α-AgGaO2 [R-3m], In substituting for Ag, 1 in 13
functional: HSE06
lattice constant a: 2.998 Å
lattice constant c: 18.71 Å
mean distance from the doped site to its 2 nearest neighbours: 2.269 Å
change in volume per atom: 0.816 %

TiNbAl6(010) surface [C2/m, monoclinic], film 9.5 angstroms in thickness
functional: WC
remark: doubtful: it includes the strain energy of another functional's geometry
surface energy: 2.14 J/m²

Ca2CuF8 [C2/m], (100) surface, 4.4 Å film
functional: PBEsol+D3(BJ)
net moment: 0.09 μB per atom

MgFe4Rh5(110) surface [P4/mmm, tetragonal], film 8.4 angstroms in thickness
functional: LDA
theoretical band gap: 0.00 eV